Stillinger-Weber (force field) predicts that Hg4SeTe3 (space group No. 115) (remark: without LO-TO splitting) has a top zone-centre optical mode of 202 1/cm.
DFT-PBEsol predicts that Mg2SiO4 (space group No. 164) has a calculated density of 3.192 g/cm³, an average distance from each atom to its closest neighbor of 1.774 Å, a lattice parameter a of 5.940 Å, a lattice constant c of 4.792 Å and a closest interatomic contact involving magnesium of 2.045 Å. Experiment gives Mg2SiO4 (olivine, Pnma) a density of 3.224 g/cm³.
DFT-r2SCAN gives CaTlBi (space group No. 216) an average Fermi velocity of 5.835 10⁵ m/s.
PET-OMat-S (machine-learned potential) gives YSc2InN4 (space group No. 119) (-1% strain applied along the [110] axis) an atomic volume of 12.7 Å³/atom.
GFN1-xTB (tight binding) gives Ti3SiO4 (space group No. 44) (remark: without LO-TO splitting) a top zone-centre optical mode of 467 1/cm.
PET-MAD-S 1.6 (machine-learned potential) gives Hf2MoNbN4 (space group P-6m2) a bulk modulus B_0 of 244 GPa.
SevenNet-l3i5 (machine-learned potential) gives KLiTa2O6 (space group No. 146) (+0.75% equibiaxial strain in (0001)) (remark: doubtful) an atomic volume of 13.0 Å³/atom.
HSE03 gives Cs2LiAlH6 (space group No. 225) a calculated band gap E_g of 3.03 eV.
DFT-r2SCAN gives B1 GaAs a bulk modulus B_0 of 81 GPa. Experiment gives GaAs (zincblende, F-43m) a bulk modulus of 75.4 GPa.
PET-OMat-S (machine-learned potential) predicts that Cu2Hg2N (space group No. 123) (remark: without LO-TO splitting) has a top zone-centre optical mode of 546 1/cm.
DFT-PBE predicts that a 2D sheet of InGaS2 (same cell size and shape as InGaSe2) (remark: doubtful) has an electron affinity χ of 5.21 eV.
DFT-r2SCAN gives La2Ti3AuSi4 (space group P-4m2) a formation energy of -0.73 eV/atom.